First-principles data

compound & symmetry & functional & shear modulus [GPa] & Young's modulus [GPa] & Poisson ratio & density [g/cm³] & hydrostatic bulk modulus [GPa] & universal anisotropy index & experimental value \\
\hline
type-II clathrate Ge & Fd-3m & r2SCAN & 43.3 & 105 & 0.22 & 4.63 & 62.1 & 0.00 & Ge (4-coordinated, Fd-3m): bulk modulus 75 GPa; Ge (cubic, Fd-3m): shear modulus 53.82 GPa (298 K), Young's modulus 130.3 GPa (298 K), Poisson's ratio 0.278; Ge (diamond, Fd-3m): density 5.32 g/cm³ (298 K) \\